Simulation summary

compound, space group, method, result
ordered AuIn0.75Ga0.25O2, "P-3m1, trigonal", DFT (PBEsol), density of states within about 0.4 eV of the Fermi level 0.178 states/eV per atom; shear modulus (Hill average) 36.52 GPa; Young's modulus (Hill average) 100.9 GPa; elastic constant C11 174.8 GPa; elastic constant C12 89.13 GPa; elastic constant C13 116.5 GPa
ordered In0.75Al0.25N, "R3m, rhombohedral", DFT (PBEsol), energy of formation -0.3 eV/atom
NaBiSn2O6 (sodium bismuth tin oxide), "R3, rhombohedral", r2SCAN meta-GGA, calculated band gap 2.6 eV
ordered BeCd0.5Zn0.5Te2, "P3m1, trigonal", HSE06 hybrid DFT, energy of formation -0.5 eV/atom